Simulation summary

* bixbyite Sc$_{2}$O$_{3}$, scandium vacancy (VSc), ground-state configuration in each charge state: DFT-HSE06 (remark: not checked against measurements) algebraically smallest eigenvalue of P$_{ij}$, the elastic dipole tensor, in the -3 charge state with E$_{F}$ at the valence-band edge (positive if the crystal expands) 9.3 eV, P$_{2}$ (principal elastic dipole components ordered P$_{1}$ ≤ P$_{2}$ ≤ P$_{3}$, positive = expansive), q = -3, E$_{F}$ = E$_{VBM}$ 9.3 eV, largest eigenvalue of the defect force-dipole tensor at charge -3, with the Fermi level at the valence band edge (positive when the defect expands the lattice) 17.4 eV
* amorphous In-Ga-Zn-O (In:Ga:Zn = 2:3:1), Ga atom (neighbours O at 1.92, 1.97, 2.00, 2.00 and 2.05 Å; H at 1.78 Å; nearest metal In at 3.01 Å; 1.78 Å from the defect) at interstitial H (charge -1; as H on metal; nearest metals Ga at 1.8 Å, In at 2.0 Å, Ga at 2.8 Å, Ga at 3.0 Å and Ga at 3.2 Å): LAK ΔSCF on r2SCAN geometries (remark: not checked against measurements; a learned potential made the glass; usually not the lowest form at this charge; without the cell's charged background, about 0.2 eV higher per unit of positive charge) ΔBE(Ga 2p) relative to the Ga mean in the defect-free film -0.25 eV